Calculated properties

FeRh4ZnSn2 [P4/mmm] by PBEsol (remark: not the ground state) → G_VRH 68.82 GPa, aggregate Young's modulus Y (VRH) 185.1 GPa, C11 271.2 GPa, C12 143.9 GPa, C13 177.9 GPa, C33 244.7 GPa
SrBi2O4 [C2/m], pressurized to 1 GPa by rev-vdW-DF2 → conduction-band effective mass 0.45 m_e
W3FeS4 [P-1] by HSE06 → calculated electronic band gap 0.8 eV
GeBiSbTe4, sheet by HSE06@PBE → calculated minimum direct band gap 1.314 eV
BaNiTe2O8 [R-3] by PBEsol+DMFT → largest screened d-shell local moment in the paramagnetic phase 1.843 Bohr magnetons, max. instantaneous d moment 1.891 Bohr magnetons
Mg2Pb3S3Se2 [R-3m] by PET-OMat-S (machine-learned potential) → cell volume per atom 24 Å³ per atom
Fe3RhSi4 [R3] by HSE06 → net magnetic moment μ 0.6 μB per atom
A15 V3Au [Pm-3n], +1% uniaxial strain along [110] by PBEsol+DMFT → largest screened d-shell local moment in the paramagnetic phase 0.555 Bohr magnetons, max. instantaneous d moment 1.998 Bohr magnetons, m*/m_band 1.532